Ta3WMo2 (P4/mmm, tetragonal)
functional: HSE06
remark: doubtful: it includes the strain energy of another functional's geometry
ΔHf: -0.17 eV atom⁻¹

Ti2FeIr (P4/mmm)
functional: PET-OMat-S (machine-learned potential)
ΔHf: -0.64 eV atom⁻¹

Ba2WO3F4 (Cc, monoclinic)
functional: PBEsol
ΔHf: -3.24 eV atom⁻¹

MgHfO3 (R-3)
functional: HSE06
ΔHf: -3.34 eV atom⁻¹